Relaxed structures from a DFT study of interstitial H near the interface of Hf0.5Zr0.5O2/SiO2 on Si(001)

They can include metastable forms and reference structures, such as a clean host or a free molecule. Learned potentials proposed many of the starting structures, and made any amorphous part.

A periodic cell (H5Hf17O130Si122Zr16, charge -1), relaxed in r2SCAN:
290
Lattice="10.8885 0 0 0 10.8885 0 1.0861 -0.355 38.0228" pbc="T T T"
O 2.862 2.712 0.144
O 8.326 8.098 0.196
Si 4.041 3.839 0.288
Si 9.47 9.253 0.26
Si 1.601 1.714 0.417
Si 2.015 7.031 0.378
Si 4.117 9.369 0.42
Si 7.212 6.953 0.496
Si 7.519 1.78 0.569
Si 9.193 3.557 0.602
Si 0.251 8.13 1.539
Si 2.837 0.033 1.612
Si 8.492 0.001 1.715
Si 5.683 2.762 1.652
Si 3.036 5.444 1.723
Si 5.644 8.174 1.746
Si 8.321 5.365 1.792
Si 0.11 2.744 1.855
Si 4.281 1.358 2.976
Si 9.796 6.774 2.995
Si 1.54 9.51 2.997
Si 7.044 9.552 3.049
Si 1.57 4.137 3.073
Si 4.352 6.782 3.132
Si 9.792 1.274 3.197
Si 6.94 4.083 3.154
Si 5.636 0.005 4.386
Si 2.938 2.715 4.378
Si 8.355 2.686 4.443
Si 0.222 5.469 4.442
Si 8.414 8.142 4.37
Si 2.919 8.168 4.388
Si 5.658 5.441 4.532
Si 0.266 10.813 4.493
Si 1.616 1.346 5.79
Si 6.986 1.342 5.786
Si 4.266 4.055 5.801
Si 9.741 4.07 5.779
Si 1.576 6.823 5.787
Si 7.068 6.808 5.806
Si 4.291 9.519 5.768
Si 9.745 9.473 5.796
Si 8.371 -0.025 7.111
Si 0.222 2.702 7.131
Si 2.927 5.448 7.129
Si 5.669 8.161 7.136
Si 2.956 -0.009 7.17
Si 5.637 2.7 7.151
Si 8.4 5.424 7.173
Si 0.211 8.136 7.171
Si 4.314 1.348 8.546
Si 9.726 1.332 8.479
Si 1.584 4.085 8.479
Si 7.003 4.052 8.505
Si 4.3 6.785 8.499
Si 9.751 6.785 8.55
Si 1.573 9.503 8.514
Si 7.035 9.521 8.494
Si 11.06 -0.044 9.849
Si 5.697 -0.027 9.873
Si 8.352 2.668 9.855
Si 2.944 2.754 9.857
Si 5.651 5.417 9.867
Si 11.132 5.414 9.868
Si 2.954 8.152 9.872
Si 8.369 8.169 9.883
Si 1.551 1.353 11.117
Si 9.727 4.049 11.158
Si 1.595 6.786 11.235
Si 6.987 6.805 11.215
Si 4.356 9.497 11.227
Si 7.035 1.295 11.285
Si 4.315 4.076 11.28
Si 9.707 9.52 11.293
Si 2.98 0.065 12.435
Si 11.024 2.62 12.479
Si 8.411 5.462 12.485
Si 5.685 2.672 12.624
Si 2.974 5.486 12.636
Si 11.116 8.149 12.59
Si 5.657 8.117 12.671
Si 8.323 -0.075 12.75
Si 1.521 4.009 13.717
Si 7.092 4.102 13.84
Si 1.672 9.576 13.765
Si 9.728 6.795 13.936
Si 4.294 1.301 13.968
Si 9.728 1.323 14.027
Si 4.262 6.845 14.136
Si 6.977 9.414 14.188
Si 2.62 2.506 15.094
Si 10.948 5.177 15.078
Si 0.546 0.165 15.169
Si 8.662 3.039 15.25
Si 5.914 5.55 15.23
Si 3.268 8.734 15.267
Si 5.084 10.365 15.269
Si 8.191 7.751 15.491
O 1.59 1.34 15.604
O 9.841 4.105 15.694
O 7.059 6.613 15.78
H 0.857 5.82 16.146
O 2.974 3.353 16.41
O 5.418 4.586 16.407
O 7.945 2.515 16.607
O 11.162 10.243 16.569
H 5.375 -0.094 16.667
O 2.454 8.66 16.72
O 8.871 8.066 16.964
H 4.877 6.485 17.527
Si 1.261 9.401 17.563
Si 2.658 3.501 17.986
Si 5.286 5.119 18.045
O 10.055 5.947 17.999
O 1.111 4.053 18.124
Si 7.8 2.994 18.164
Si 9.769 7.524 18.219
O 11.184 8.313 18.275
O 6.647 4.064 18.401
O 2.744 2.02 18.642
O 9.321 3.484 18.592
O 3.852 4.404 18.57
Si 10.555 4.552 18.687
O 1.963 10.36 18.663
O 7.378 1.671 19.003
Si 2.094 0.849 19.521
O 5.759 5.936 19.482
O 8.983 7.742 19.654
O 0.594 1.349 19.912
O 6.664 10.166 19.973
Si 7.512 0.658 20.237
O 10.783 4.877 20.254
O 9.118 0.36 20.386
Si 6.356 5.3 20.822
O 2.947 0.61 20.875
Si 10.382 1.097 21.041
O 7.839 4.688 21.1
Si 9.211 8.047 21.239
Hf 6.022 8.825 21.261
O 5.334 4.199 21.501
O 10.414 9.005 21.52
O 7.093 1.272 21.67
O 3.274 5.776 21.726
O 6.382 6.723 21.675
Zr 9.724 4.538 21.818
O 10.034 2.473 21.902
O 4.185 8.262 21.982
O 7.875 8.664 22.031
O 2.879 3.173 22.192
Si 3.931 4.386 22.233
O 9.375 6.681 22.161
O 1.58 7.719 22.173
O 11.004 0.325 22.338
Si 3.041 7.201 22.423
O 5.468 10.27 22.581
Hf 3.152 1.075 22.777
Zr 0.7 9.263 23.114
O 11.317 4.839 23.18
O 2.588 10.01 23.292
Zr 7.593 6.658 23.396
Hf 6.605 0.877 23.541
O 4.907 1.945 23.59
O 1.601 1.847 23.747
Hf 10.441 1.581 23.95
O 3.869 4.594 23.905
O 6.48 5.018 23.906
O 8.426 1.995 24.034
O 8.876 4.903 23.984
O 3.347 7.204 24.098
Zr 4.471 9.204 24.138
Hf 1.859 3.857 24.195
O 5.89 7.623 24.192
O 11.5 7.867 24.7
O 10.639 -0.221 24.777
Zr 10.448 6.062 24.772
O 8.749 7.505 24.863
O 6.259 10.178 24.916
O 3.717 0.346 25.113
Zr 7.538 3.633 25.084
Hf 5.044 5.933 25.054
O 11.002 3.097 25.29
O 1.406 5.498 25.508
O 6.589 1.701 25.569
Zr 4.545 2.225 25.748
O 2.705 3.036 25.944
O 5.597 4.036 26.023
Hf 2.16 7.343 26.055
O 3.715 8.783 26.073
O 6.728 6.276 26.398
O 3.772 6.063 26.583
O 8.639 9.771 26.591
O 9.803 6.012 26.668
Zr 6.838 -0.231 26.794
Hf 8.313 7.597 26.847
Hf 10.545 10.464 26.82
O 1.47 0.805 26.922
O 1.272 9.138 26.926
O 8.011 3.754 26.995
Zr 3.042 10.49 26.952
O 9.944 1.489 27.11
Hf 0.932 2.744 27.18
O 4.722 0.911 27.4
O 6.523 8.815 27.624
Zr 6.506 4.933 27.971
O 1.88 6.881 28.103
O 9.959 7.934 28.121
O 7.294 1.146 28.243
O 10.406 3.929 28.27
O 2.245 3.769 28.387
Hf 8.894 2.513 28.465
O 4.898 3.679 28.549
Zr 3.354 5.485 28.56
O 8.039 6.171 28.637
Hf 9.971 5.869 28.819
O 5.21 6.421 28.933
O 2.782 9.702 28.949
O 10.617 10.349 28.929
Zr 11.714 8.524 29.049
Zr 5.611 1.885 29.265
O 0.909 1.874 29.444
O 7.301 3.461 29.488
Hf 5.778 8.345 29.456
O 5.41 10.474 29.722
O 3.728 1.497 29.964
O 11.075 6.936 30.211
Hf 2.357 2.961 30.271
O 9.253 1.871 30.364
O 2.888 5.104 30.457
O 7.384 8.207 30.456
Hf 3.604 10.358 30.592
Zr 10.889 0.49 30.666
O 9.552 4.665 30.818
O 4.422 8.474 30.982
O 0.917 9.364 30.979
O 5.847 2.498 31.338
Zr 7.923 3.243 31.492
O 1.978 0.856 31.691
O 1.052 3.673 31.737
Si 10.581 4.499 32.039
Si 7.714 8.415 32.021
O 3.505 3.365 32.149
O 7.08 4.957 32.158
Hf 11.167 7.86 32.216
O 2.397 7.215 32.346
O 9.175 7.859 32.292
O 9.887 0.109 32.395
O 7.466 9.965 32.389
Si 4.835 2.595 32.608
Zr 2.516 5.175 32.554
O 7.802 1.711 32.747
O 11.225 5.811 32.715
O 3.224 9.837 32.789
O 6.511 7.609 32.857
Si 8.408 0.248 33.022
O 4.276 1.118 33.01
O 4.74 5.954 33.047
Hf 4.064 7.957 33.033
Si 2.763 0.474 33.081
O 9.77 3.591 33.156
Si 6.386 5.956 33.185
O 5.44 3.325 33.939
O 11.206 8.711 34.016
O 1.933 0.774 34.402
O 2.439 5.208 34.521
O 8.25 0.054 34.644
O 7.197 5.838 34.597
Si 9.99 3.434 34.812
O 3.421 7.628 34.905
O 11.515 2.88 35.157
O 8.8 2.501 35.347
O 9.268 7.462 35.333
O 3.488 2.544 35.423
O 9.645 4.906 35.375
Si 10.764 8.139 35.446
Si 1.961 1.95 35.527
Si 5.115 2.803 35.463
Si 2.453 6.469 35.534
Si 7.813 1.24 35.649
O 6.202 1.577 35.616
Si 8.496 6.056 35.56
O 11.833 6.988 35.835
O 5.443 3.809 36.708
O 10.809 9.227 36.687
O 1.871 1.26 36.993
O 2.885 5.888 36.993
O 8.16 0.776 37.148
O 7.872 5.989 37.061
H 5.854 9.583 37.232
H 10.769 3.621 37.296
O 4.121 7.879 37.968

A periodic cell (H5Hf17O130Si122Zr16, charge -1), relaxed in r2SCAN:
290
Lattice="10.8885 0 0 0 10.8885 0 1.0861 -0.355 38.0228" pbc="T T T"
O 2.864 2.726 0.148
O 8.328 8.11 0.202
Si 4.041 3.853 0.292
Si 9.471 9.267 0.263
Si 1.6 1.729 0.421
Si 2.016 7.048 0.379
Si 4.117 9.387 0.431
Si 7.213 6.967 0.503
Si 7.519 1.797 0.572
Si 9.193 3.576 0.611
Si 0.253 8.146 1.546
Si 2.837 0.05 1.624
Si 8.494 0.018 1.719
Si 5.684 2.78 1.66
Si 3.038 5.461 1.727
Si 8.32 5.382 1.806
Si 5.646 8.19 1.754
Si 0.112 2.761 1.861
Si 4.283 1.376 2.987
Si 9.798 6.792 3.007
Si 1.541 9.527 3.009
Si 1.572 4.154 3.081
Si 4.353 6.799 3.14
Si 7.047 9.57 3.057
Si 9.794 1.29 3.204
Si 6.939 4.1 3.17
Si 5.642 0.023 4.397
Si 2.94 2.735 4.391
Si 2.924 8.185 4.401
Si 8.417 8.163 4.383
Si 8.36 2.701 4.455
Si 0.226 5.486 4.454
Si 5.656 5.463 4.548
Si 0.267 10.833 4.506
Si 1.619 1.367 5.805
Si 6.992 1.358 5.801
Si 4.263 4.076 5.82
Si 9.746 4.087 5.792
Si 1.58 6.84 5.801
Si 7.07 6.832 5.821
Si 4.297 9.538 5.781
Si 9.747 9.493 5.813
Si 8.374 -0.009 7.135
Si 2.964 0.013 7.18
Si 0.227 2.723 7.153
Si 5.647 2.724 7.162
Si 8.405 5.446 7.183
Si 2.922 5.466 7.156
Si 0.217 8.154 7.185
Si 5.674 8.186 7.159
Si 9.73 1.354 8.501
Si 1.575 4.108 8.519
Si 7.013 4.077 8.521
Si 4.307 6.803 8.516
Si 1.583 9.523 8.523
Si 7.04 9.542 8.53
Si 4.324 1.373 8.552
Si 9.756 6.801 8.563
Si 5.706 0.019 9.9
Si 11.07 -0.027 9.859
Si 8.361 2.701 9.879
Si 2.965 2.777 9.872
Si 5.662 5.439 9.889
Si 11.108 5.433 9.914
Si 2.962 8.174 9.884
Si 8.379 8.172 9.908
Si 1.568 1.375 11.116
Si 9.696 4.073 11.232
Si 1.597 6.812 11.247
Si 4.365 9.527 11.231
Si 7.041 1.356 11.321
Si 4.335 4.097 11.307
Si 7.002 6.808 11.255
Si 9.719 9.532 11.301
Si 2.981 0.079 12.439
Si 11.062 2.643 12.487
Si 8.347 5.446 12.61
Si 2.979 5.508 12.636
Si 11.121 8.162 12.614
Si 8.347 -0.037 12.734
Si 5.702 2.73 12.703
Si 5.69 8.169 12.667
Si 1.549 4.032 13.744
Si 1.681 9.598 13.781
Si 4.301 1.303 13.967
Si 9.777 1.326 13.999
Si 9.745 6.794 13.965
Si 7.041 4.115 14.087
Si 4.271 6.898 14.088
Si 7.018 9.477 14.182
Si 2.646 2.508 15.105
Si 10.963 5.172 15.117
Si 0.567 0.173 15.203
Si 8.728 2.963 15.301
Si 3.297 8.761 15.252
Si 5.113 10.392 15.277
Si 5.859 5.741 15.374
Si 8.25 7.836 15.485
O 1.589 1.374 15.63
O 9.895 4.059 15.71
O 7.036 6.796 15.782
H 0.874 5.826 16.175
O 3.066 3.326 16.436
O 8.157 2.215 16.61
O 11.223 10.231 16.6
H 5.388 -0.061 16.675
O 2.512 8.639 16.718
O 5.115 5.382 16.762
O 8.937 8.089 16.959
H 7.774 4.47 17.585
Si 1.304 9.342 17.573
O 5.981 3.127 17.873
Si 7.739 3.021 18.012
Si 2.555 3.393 17.978
O 1.047 3.97 18.05
O 10.025 5.883 17.987
Si 5.209 4.494 18.121
Si 9.805 7.468 18.198
O 11.245 8.217 18.243
O 2.676 1.902 18.581
O 9.367 3.337 18.694
O 3.677 4.327 18.682
Si 10.504 4.465 18.674
O 1.992 10.244 18.729
O 7.48 1.795 19.122
O 5.992 5.386 19.251
Si 2.083 0.763 19.539
O 9.019 7.729 19.626
O 0.581 1.253 19.913
O 6.633 10.233 20
O 10.833 4.875 20.221
Si 7.518 0.72 20.268
O 9.093 0.297 20.474
Si 6.366 5.21 20.798
O 2.955 0.609 20.892
Si 10.373 1.059 21.052
O 7.833 4.67 21.207
Si 9.232 8.033 21.206
Hf 6.012 8.892 21.277
O 6.316 6.723 21.43
O 5.299 4.178 21.495
O 10.408 9.011 21.523
O 7.089 1.291 21.724
O 3.286 5.796 21.701
Zr 9.782 4.51 21.774
O 10.052 2.45 21.906
O 4.164 8.293 21.942
O 7.866 8.603 21.996
O 9.405 6.662 22.118
O 2.854 3.18 22.2
Si 3.901 4.396 22.232
O 1.569 7.72 22.167
O 11.021 0.318 22.359
Si 3.038 7.221 22.399
O 5.422 10.318 22.6
Hf 3.159 1.078 22.796
Zr 0.693 9.265 23.117
O 11.32 4.828 23.166
Zr 7.582 6.624 23.268
O 2.584 10.009 23.308
Hf 6.587 0.89 23.573
O 4.897 1.981 23.621
O 1.607 1.842 23.77
O 3.845 4.622 23.896
O 8.871 4.882 23.949
O 6.464 5.03 23.859
Hf 10.442 1.581 23.953
O 8.426 1.993 24.057
O 3.342 7.225 24.078
O 5.887 7.617 24.063
Zr 4.454 9.213 24.136
Hf 1.856 3.854 24.208
Zr 10.423 6.059 24.737
O 11.469 7.869 24.696
O 10.633 -0.222 24.783
O 8.686 7.454 24.795
O 6.253 10.163 24.924
Hf 5.048 5.96 25.022
O 3.722 0.356 25.116
Zr 7.538 3.645 25.054
O 10.996 3.099 25.295
O 1.384 5.505 25.494
O 6.584 1.702 25.591
Zr 4.546 2.24 25.78
O 2.702 3.046 25.957
O 5.599 4.057 25.982
Hf 2.144 7.34 26.04
O 3.712 8.778 26.066
O 6.69 6.306 26.379
O 9.777 6.021 26.634
O 3.761 6.06 26.555
O 8.632 9.758 26.565
Zr 6.833 -0.232 26.796
Hf 8.299 7.593 26.8
Hf 10.534 10.459 26.818
O 1.463 0.803 26.921
O 1.268 9.139 26.917
Zr 3.034 10.487 26.946
O 8 3.766 26.973
O 9.936 1.486 27.116
Hf 0.922 2.741 27.186
O 4.719 0.896 27.409
O 6.516 8.818 27.624
Zr 6.49 4.936 27.937
O 1.871 6.88 28.09
O 9.957 7.936 28.092
O 7.292 1.144 28.248
O 10.392 3.941 28.257
O 2.232 3.774 28.39
Hf 8.879 2.525 28.453
O 4.894 3.656 28.492
Zr 3.341 5.488 28.54
O 8.023 6.182 28.602
Hf 9.954 5.884 28.798
O 5.198 6.415 28.919
O 2.776 9.701 28.943
O 10.606 10.349 28.928
Zr 11.705 8.528 29.041
Zr 5.607 1.883 29.263
O 0.903 1.879 29.439
O 7.286 3.474 29.477
Hf 5.773 8.339 29.452
O 5.406 10.473 29.726
O 3.723 1.501 29.964
O 11.057 6.946 30.198
Hf 2.351 2.966 30.272
O 9.246 1.887 30.353
O 2.902 5.105 30.448
O 7.375 8.203 30.459
Hf 3.598 10.36 30.587
Zr 10.879 0.499 30.659
O 9.538 4.679 30.81
O 4.415 8.474 30.976
O 0.911 9.372 30.973
O 5.834 2.519 31.332
Zr 7.912 3.258 31.481
O 1.969 0.868 31.689
O 1.043 3.691 31.723
Si 10.57 4.513 32.029
Si 7.705 8.425 32.021
O 3.491 3.371 32.157
O 7.078 4.97 32.163
Hf 11.159 7.873 32.214
O 2.391 7.226 32.34
O 9.168 7.873 32.294
O 9.878 0.121 32.389
O 7.458 9.976 32.384
Zr 2.508 5.187 32.546
Si 4.827 2.608 32.608
O 7.793 1.724 32.735
O 11.217 5.824 32.706
O 3.22 9.848 32.782
O 6.505 7.621 32.863
Si 8.399 0.261 33.016
O 4.273 1.128 33.008
O 4.735 5.964 33.047
Hf 4.059 7.966 33.029
Si 2.759 0.485 33.078
O 9.768 3.604 33.151
Si 6.381 5.967 33.19
O 5.435 3.337 33.939
O 11.201 8.721 34.014
O 1.934 0.785 34.402
O 2.434 5.223 34.515
O 8.242 0.07 34.639
O 7.192 5.851 34.604
Si 9.988 3.447 34.807
O 3.415 7.642 34.9
O 11.512 2.89 35.157
O 8.796 2.515 35.341
O 9.264 7.474 35.336
O 3.485 2.557 35.426
O 9.642 4.919 35.372
Si 10.76 8.15 35.447
Si 1.959 1.961 35.528
Si 5.112 2.816 35.465
Si 2.449 6.481 35.532
Si 7.81 1.256 35.648
O 6.199 1.591 35.618
Si 8.493 6.067 35.564
O 11.829 6.998 35.834
O 5.441 3.822 36.71
O 10.808 9.237 36.688
O 1.871 1.273 36.996
O 2.885 5.907 36.992
O 8.161 0.796 37.149
O 7.876 5.999 37.068
H 5.855 9.604 37.244
H 10.766 3.645 37.305
O 4.122 7.896 37.973

A periodic cell (H5Hf17O130Si122Zr16, charge +1), relaxed in HSE06:
290
Lattice="10.8885 0 0 0 10.8885 0 1.0861 -0.355 38.0228" pbc="T T T"
O 2.844 2.722 0.143
O 8.308 8.111 0.207
Si 4.021 3.844 0.294
Si 9.454 9.26 0.277
Si 1.589 1.72 0.42
Si 1.998 7.05 0.386
Si 4.091 9.388 0.426
Si 7.198 6.966 0.506
Si 7.501 1.795 0.581
Si 9.165 3.571 0.619
Si 2.818 0.05 1.625
Si 0.233 8.143 1.552
Si 8.472 0.014 1.719
Si 5.661 2.776 1.659
Si 3.018 5.458 1.722
Si 5.622 8.191 1.741
Si 0.092 2.758 1.849
Si 8.3 5.382 1.808
Si 4.257 1.38 2.983
Si 9.772 6.795 3.004
Si 1.515 9.533 3.004
Si 7.018 9.572 3.046
Si 1.545 4.158 3.067
Si 4.33 6.803 3.128
Si 9.771 1.295 3.192
Si 6.91 4.104 3.161
Si 5.615 0.029 4.382
Si 2.912 2.744 4.374
Si 8.335 2.708 4.435
Si 0.201 5.49 4.44
Si 2.899 8.192 4.383
Si 8.388 8.169 4.367
Si 5.63 5.47 4.535
Si 0.241 10.84 4.494
Si 1.588 1.38 5.785
Si 6.963 1.37 5.777
Si 4.231 4.089 5.799
Si 9.714 4.097 5.771
Si 7.04 6.843 5.802
Si 1.551 6.852 5.778
Si 4.267 9.549 5.76
Si 9.714 9.505 5.792
Si 8.342 0.006 7.107
Si 5.616 2.739 7.13
Si 11.083 2.736 7.126
Si 2.891 5.481 7.129
Si 5.643 8.2 7.132
Si 2.933 0.027 7.154
Si 8.374 5.458 7.157
Si 11.075 8.168 7.156
Si 4.291 1.394 8.517
Si 9.694 1.372 8.468
Si 1.539 4.127 8.484
Si 6.976 4.094 8.489
Si 4.271 6.823 8.484
Si 9.722 6.82 8.53
Si 1.547 9.542 8.49
Si 7.004 9.561 8.497
Si 11.034 -0.007 9.821
Si 8.324 2.72 9.84
Si 2.929 2.799 9.831
Si 5.623 5.46 9.848
Si 2.926 8.196 9.847
Si 5.67 0.041 9.858
Si 11.077 5.457 9.875
Si 8.346 8.195 9.868
Si 1.532 1.397 11.069
Si 9.66 4.1 11.181
Si 1.558 6.84 11.208
Si 6.96 6.837 11.204
Si 4.323 9.559 11.186
Si 7.002 1.376 11.276
Si 4.289 4.126 11.262
Si 9.682 9.556 11.26
Si 2.936 0.105 12.398
Si 11.029 2.674 12.428
Si 8.316 5.486 12.548
Si 5.65 2.749 12.64
Si 2.938 5.54 12.594
Si 5.651 8.206 12.609
Si 11.083 8.191 12.571
Si 8.304 -0.017 12.687
Si 1.498 4.067 13.698
Si 1.635 9.627 13.746
Si 4.254 1.337 13.918
Si 9.749 1.35 13.932
Si 9.695 6.835 13.918
Si 6.986 4.155 13.996
Si 4.224 6.957 14.029
Si 6.971 9.5 14.131
Si 2.592 2.54 15.046
Si 10.898 5.204 15.056
Si 0.529 0.211 15.159
Si 8.689 3.013 15.173
Si 3.257 8.812 15.218
Si 5.073 10.424 15.218
Si 5.826 5.802 15.272
Si 8.2 7.871 15.441
O 1.538 1.418 15.585
O 9.806 4.114 15.694
O 7.028 6.787 15.78
H 0.793 5.831 16.144
O 2.992 3.337 16.411
O 8.104 2.272 16.522
H 5.356 -0.045 16.621
O 11.195 10.308 16.585
O 5.056 5.407 16.66
O 2.493 8.724 16.706
O 8.886 8.158 16.924
Si 1.285 9.429 17.547
Si 2.499 3.411 17.94
Si 7.741 2.768 17.997
O 6.347 3.584 17.974
O 0.956 3.979 18.045
O 9.997 6 17.996
Si 5.185 4.707 18.086
Si 9.767 7.599 18.167
O 11.213 8.308 18.217
O 2.613 1.963 18.619
O 9.034 3.646 18.557
O 3.701 4.298 18.612
Si 10.43 4.567 18.607
O 1.944 10.315 18.738
O 7.425 1.572 19.005
O 5.789 5.687 19.242
Si 2.043 0.809 19.577
O 8.995 7.855 19.607
H 8.135 4.313 19.909
O 11.428 1.308 19.965
O 6.626 10.172 20.037
O 10.659 4.769 20.191
Si 7.491 0.642 20.313
O 9.083 0.35 20.509
Si 6.272 5.326 20.73
O 7.78 4.599 20.778
O 2.915 0.661 20.927
Si 10.357 1.099 21.124
Si 9.185 8.06 21.202
Hf 5.986 8.891 21.357
O 5.297 4.254 21.459
O 6.401 6.735 21.485
O 10.374 8.97 21.636
O 7.034 1.315 21.697
O 3.271 5.834 21.7
Zr 9.919 4.572 21.942
O 4.153 8.302 21.913
O 10.042 2.509 21.952
O 9.265 6.61 22.001
O 7.863 8.639 22.058
O 2.888 3.214 22.241
Si 3.906 4.448 22.241
O 1.568 7.762 22.204
O 10.964 0.329 22.415
Si 3.034 7.257 22.419
O 5.379 10.359 22.638
Hf 3.195 1.109 22.839
O 11.414 4.895 23.174
Zr 0.696 9.28 23.178
Zr 7.625 6.762 23.389
O 2.593 10.038 23.363
Hf 6.559 0.929 23.604
O 4.906 2.019 23.665
O 1.604 1.862 23.768
O 6.54 5.121 23.813
O 3.877 4.7 23.883
O 8.933 4.912 23.927
Hf 10.455 1.587 24.037
O 8.422 2.024 24.055
O 3.367 7.279 24.089
O 5.902 7.695 24.071
Zr 4.441 9.286 24.205
Hf 1.937 3.842 24.267
O 11.492 7.84 24.723
O 10.662 -0.224 24.818
Zr 10.462 6.033 24.869
O 8.779 7.463 24.868
O 6.281 10.194 24.935
Zr 7.537 3.666 25.034
Hf 5.078 5.994 25.016
O 3.771 0.382 25.195
O 11.04 3.151 25.309
O 1.435 5.506 25.54
O 6.596 1.724 25.62
O 5.641 4.099 25.878
Zr 4.629 2.261 26.031
O 2.759 3.037 25.96
Hf 2.182 7.359 26.054
O 3.732 8.789 26.099
O 6.738 6.284 26.359
O 3.802 6.072 26.559
O 8.658 9.734 26.611
O 9.819 6.004 26.711
Zr 6.836 10.61 26.827
O 1.498 0.809 26.939
O 8.025 3.756 26.933
Hf 8.322 7.586 26.893
O 1.272 9.133 26.944
Hf 10.549 10.471 26.863
Zr 3.039 10.472 26.998
O 9.977 1.509 27.09
Hf 0.957 2.74 27.234
O 4.822 0.707 27.462
O 6.548 8.768 27.651
Zr 6.503 4.872 27.886
O 5.04 3.306 28.145
O 1.923 6.92 28.111
O 7.372 1.077 28.249
O 9.947 7.903 28.181
O 10.418 3.935 28.283
O 2.317 3.76 28.392
Hf 8.897 2.512 28.458
Zr 3.299 5.529 28.551
O 8.005 6.142 28.595
Hf 9.941 5.853 28.891
O 5.212 6.292 28.906
O 10.624 10.349 28.939
O 2.779 9.7 28.974
Zr 11.701 8.524 29.082
Zr 5.689 1.75 29.299
O 0.938 1.878 29.427
O 7.294 3.447 29.46
Hf 5.79 8.255 29.477
O 5.469 10.422 29.772
O 3.773 1.473 29.945
O 11.121 6.909 30.207
O 9.281 1.895 30.339
Hf 2.392 2.936 30.294
O 2.985 5.049 30.44
O 7.384 8.144 30.477
Hf 3.648 10.339 30.607
Zr 10.9 0.498 30.675
O 9.551 4.681 30.823
O 4.421 8.425 30.953
O 11.757 9.358 30.983
O 5.839 2.528 31.317
Zr 7.919 3.254 31.489
O 1.991 0.849 31.669
O 1.065 3.698 31.697
Si 10.591 4.498 32.041
Si 7.732 8.39 32.036
O 3.491 3.339 32.172
O 7.092 4.948 32.169
O 2.417 7.196 32.34
O 9.193 7.831 32.279
Hf 11.181 7.852 32.256
O 9.892 0.139 32.371
O 7.502 9.946 32.371
Si 4.84 2.587 32.608
Zr 2.529 5.169 32.562
O 7.797 1.699 32.68
O 11.246 5.802 32.714
O 3.236 9.827 32.751
O 6.525 7.6 32.872
Si 8.413 0.251 33.008
O 4.295 1.09 32.957
O 4.757 5.95 33.047
Si 2.777 0.465 33.067
O 9.787 3.583 33.143
Hf 4.08 7.939 33.052
Si 6.402 5.945 33.204
O 5.44 3.306 33.936
O 11.191 8.72 34.026
O 1.95 0.767 34.38
O 2.458 5.225 34.504
O 8.243 0.07 34.621
O 7.209 5.83 34.606
Si 10.001 3.425 34.811
O 3.43 7.63 34.895
O 11.524 2.865 35.145
O 8.802 2.494 35.311
O 9.276 7.45 35.332
O 3.492 2.524 35.402
O 9.648 4.896 35.362
Si 1.968 1.933 35.525
Si 5.115 2.791 35.47
Si 2.459 6.475 35.538
Si 10.759 8.14 35.464
Si 7.815 1.244 35.649
O 6.207 1.573 35.603
Si 8.505 6.047 35.576
O 11.84 6.992 35.807
O 5.432 3.797 36.708
O 10.807 9.218 36.7
O 1.878 1.247 36.983
O 2.88 5.908 36.994
O 8.165 0.801 37.145
O 7.884 5.985 37.068
H 5.818 9.605 37.234
H 10.716 3.627 37.301
O 4.088 7.906 37.975
